Formula & Space group & Case & Method & Remark & Result \\
\hline
ZB gallium(III) arsenide & - & diffusion of interstitial Al, path: the lowest for long-range travel, charge +1 & DFT (r2SCAN) & a rival form or path lies close; this method missed its lab check & migration barrier at a hydrostatic volume change of -1.5% 1.465 eV; migration barrier at a hydrostatic volume change of +1.5% 1.397 eV; migration barrier at -2% biaxial strain in the (001) plane in the most favourable orientation 1.452 eV; migration barrier at +2% biaxial strain in the (001) plane in the most favourable orientation 1.351 eV; migration barrier at -1% strain under uniaxial stress along [110] in the most favourable orientation 1.413 eV; migration barrier at +1% strain under uniaxial stress along [110] in the most favourable orientation 1.384 eV \\
the gas-phase dissociation Ta(SiCl3)Cl4 → TaCl4 + SiCl3 & - & - & ωB97M-V//ωB97X-D3(BJ) & not checked against measurements & bond dissociation energy at 0 K 1.92 eV \\
low-density amorphous InGaZnO$_4$ (5.53 g/cm³) & - & H atom (neighbours Zn at 1.63 Å (which has 3 O), Zn at 1.74 Å (3 O), In at 2.30 Å (4 O); nearest O at 2.49 and 2.76 Å) at interstitial H (charge -1; as H on metal; nearest metals Zn at 1.6 Å, Zn at 1.7 Å, In at 2.3 Å, Ga at 3.3 Å and Zn at 3.5 Å) & LAK on r2SCAN geometries & such values missed their lab check, which had only other elements; a learned potential made the glass; usually not the lowest form at this charge & quadrupole coupling C_Q of ²H 0.071 MHz; field-gradient asymmetry η 0.47 \\
surface reaction CH$_2$C(O)CHCO_ads → CH$_2$C(CH)O_ads + CO_ads over Rh(111) & - & - & harmonic transition-state theory on optB88-vdW//rev-vdW-DF2 & the same calculation in rev-vdW-DF2 missed its lab check on barriers & log10 of the forward rate constant in s⁻¹ (200 °C) 5.5; log10 of the forward rate constant in s⁻¹ (300 °C) 7.0; log10 of the forward rate constant in s⁻¹ (400 °C) 8.0; log10 of the backward rate constant in s⁻¹ (300 °C, per site at unit coverages) 3.4 \\
rutile germanium oxide & P4$_2$/mnm & germanium–oxygen divacancy, charge -1, spin 1/2, about Cs symmetry, nucleus: Ge with 6 O at 1.87 to 1.90 Å, 1.9 Å from the atom with the most spin & hybrid DFT (HSE06) & - & quadrupole coupling eQVzz/h of ⁷³Ge 13.5 MHz; field-gradient asymmetry η 0.17; net spin on the atom (in its Voronoi cell) -0.008 electrons; net s spin on the atom (in its PAW sphere) -0.004 electrons; net p spin on the atom (in its PAW sphere) -0.009 electrons; net d spin on the atom (in its PAW sphere) -0.001 electrons \\
gaseous Zr(MeCp)2Me(OMe)⁻ & - & doublet, anion of: methoxo(methyl)bis(methylcyclopentadienyl)zirconium & ωB97X-D3(BJ) & the ion is at best metastable & lowest Hirshfeld spin population on one methylcyclopentadienyl ligand 0.17; highest Hirshfeld spin population on one methylcyclopentadienyl ligand 0.18; Hirshfeld spin population on the methyl ligand 0.04; Hirshfeld spin population on the methoxo ligand 0.05 \\
low quartz (silicon dioxide) & - & Pt in an interstitial position, charge -1, spin 1/2, about C1 symmetry, nucleus: O with 2 Si at 1.62 to 1.63 Å and 1 Pt at 2.34 Å, 2.34 Å from the atom with the most spin & PBEsol on HSE06 geometries & this charge is never the stable one & isotropic ¹⁷O hyperfine coupling a -36.0 MHz; axial ¹⁷O hyperfine coupling b (A∥ = a + 2b) -4.17 MHz; quadrupole coupling eQVzz/h of ¹⁷O -4.99 MHz; net spin on the atom (in its Voronoi cell) 0.040 electrons \\
one Cd atom on suspended single-layer 1H-TaS$_2$ with two vertically aligned S vacancies, one per face & - & - & RPBE on rev-vdW-DF2 geometries & the same calculation in r2SCAN+rVV10 missed its lab check & binding energy (at its deepest site, against the free atom, positive if bound) 0.79 eV; energy relative to the free atom (at the transition state for passing through) 1.99 eV; energy relative to an adatom on the pristine sheet (at its deepest site) -0.78 eV; energy relative to an adatom on the pristine sheet (at the transition state for passing through) 2.00 eV \\
O vacancy with added N near the amorphous SiO$_2$/amorphous InGaZnO$_4$ interface & - & 1.6 Å into the amorphous SiO2 from interface 1 & hybrid DFT (HSE06) & one site in one model; this method missed its lab check & isotropic N-14 hyperfine coupling of the atom with the most spin (charge state 0) 29.0 MHz \\
single gas-phase pair of neutral Mg and In atoms & - & lowest electronic state found, relative to the separate atoms & scalar-relativistic CCSD(T) & not checked against measurements & interaction energy (1.8 Å apart) 5.740 eV; interaction energy (2 Å apart) 2.852 eV; interaction energy (2.2 Å apart) 1.241 eV; interaction energy (2.4 Å apart) 0.381 eV; interaction energy (2.6 Å apart) -0.044 eV; interaction energy (2.8 Å apart) -0.223 eV \\
Ni5Al3 & Cmmm & off-center N on Al's site, the 2b Al site, with the a axis shorter than b & PBEsol + defect scattering theory & not checked against measurements & residual resistivity in the dilute limit (averaged over directions) 34.6 μΩ cm per at.% \\
yttrium-doped wurtzite Al$_{0.67}$Sc$_{0.33}$N (8.33% of cation sites) & - & (0001) film at -2% biaxial strain, one quasi-random Al28Sc16Y4N48 cell & DFT-LDA & not checked against measurements & static permittivity perpendicular to c (at fixed strain) 10.40; static permittivity along c (at fixed strain) 13.46 \\
trinickel silicide & Pm$\bar{3}$m & B in an interstitial position, under 1 bar each of B2H6 and H2, if no compound forms & DFT (r2SCAN) & not checked against measurements; beyond the dilute limit, so only a formal value & log10 of the solubility in B atoms per host atom (800 °C) 0.2 \\
CH$_2$CCHCCH* → CH$_2$CCHCC* + H* on Al/Rh-terminated RhAl(110) & - & - & r2SCAN+rVV10//rev-vdW-DF2 & the same calculation in rev-vdW-DF2 missed its lab check & activation barrier from the adsorbed reactant 1.25 eV; energy of the transition state relative to the gas-phase reactant -2.44 eV \\
H-capped germanium (100)-(2×1) surface, one H on each atom of the dimers & - & reaction Ge-H* + SiH3Cl → Ge-SiH3* + HCl, 1.28 nm² cell, gas at 10 Pa & transition-state theory on ωB97M-V//r2SCAN+rVV10 & r2SCAN+rVV10 missed its lab check on sticking probabilities; with estimated vibrations & log10 of the rate constant of the reaction from the adsorbed state in s⁻¹ (250 °C) -5.1 \\
a 6-atom Pd cluster on Ru(0001), with a quarter layer of O in hcp hollows (2×2) & - & lowest form found, unreacted with the surface & RPBE & the same calculation in r2SCAN+rVV10 missed its lab check; a larger cell may hold a lower, longer shape; rests on an intact structure that is metastable against reacting with the surface; this method wrongly makes the bulk metal magnetic & energy per atom relative to the bulk metal 0.40 eV \\